Compound, Symmetry, Functional, ΔHf [eV/atom]
Ca2 Cl5 Rb1, "Immm, No. 71", HSE06, -2.44
As4 Ca3 Pd2, "C2/m, No. 12", MACE-MPA-0 (machine-learned potential), -0.89
H1 I2 K1, "I4/mcm, No. 140", PET-OMat-S (machine-learned potential), -0.85
Ba2 Cd2 Cu2 S5, "C2/m, No. 12", r²SCAN, -1.27